Simulation summary

oxygen migration along a Σ5 [001](310) symmetric tilt grain boundary of bcc-Ta / RPBE (remark: the same calculation in r2SCAN missed its lab check) / ΔE_seg (reference: most stable solute site in bulk Ta, negative = segregation favored) -0.44 eV